Computed values

## a Si dangling bond (backed by three C) with added S near the interface of SiO2 on the polar faces of 4H-SiC, 0.8 Å into the 4H-SiC from interface 1, the Si face, (0001), of 4H-SiC against SiO2
r²SCAN results
remark: one site in one model; a lower structure may be missing; the passivant also bonds to other atoms; its rebonding leaves an atom further out short of a bond; its depth differs with its charge; the same calculation in HSE06 missed its lab check
(+1/0) charge transition level above the VBM of 4H-SiC: 0.29 eV